When Hf2TaNbC4 (space group Cmmm) is calculated with PBEsol, the lowest optical phonon at the zone centre (negative if imaginary) is 120.0 cm⁻¹, the electron-phonon coupling constant λ is 0.588 and the electrons' mean free path at 300 K is 6.385 nm.